TaN in I4₁md, No. 109, +2.4% biaxial strain in (001), no Poisson relaxation by WC => calculated electronic band gap 0.61 eV; vs experimental value: unstrained TaN (ε, hexagonal, P-62m): band gap = 0 eV (a metal, no gap)
BiSI in P3m1, No. 156 by GLLB-SC => calculated electronic band gap 3.27 eV; vs experimental value: BiSI (Pnma): optical gap = 1.56 eV (light polarised E parallel to c)
InCu₂W in P4/mmm, No. 123 by OFR2 => calculated electronic band gap 0.00 eV
Al₂RuHf in F4̄3m, No. 216 by HSE06 => calculated electronic band gap 0.53 eV
SnInCu₂Pd₂ in I4mm, No. 107, (110) plane strained biaxially by +1.6% by PBEsol+SOC => calculated electronic band gap 0.00 eV
Pt4Pd3In in I4/mmm by r²SCAN+D3(BJ)-ATM+SOC => calculated electronic band gap 0.00 eV
Zn₂Sn₂MgO₅ in R3m, No. 160 by PBEsol+U => calculated electronic band gap 0.00 eV
RhNbGe in F4̄3m, No. 216 by r2SCAN => calculated electronic band gap 0.89 eV
InAu₅P in P4/mmm, No. 123 by LDA => calculated electronic band gap 0.00 eV
Hg4ZnS2Te3 in R3m, on the lattice of Cd4ZnS2Te3 by r2SCAN => calculated electronic band gap 0.00 eV
Cd₂Tl₃Cl₇ in I4/mmm, No. 139 by r²SCAN+rVV10 => calculated electronic band gap 3.10 eV
AgBC₄P₂N₂ in Cmm2, No. 35 by PBEsol => calculated electronic band gap 3.16 eV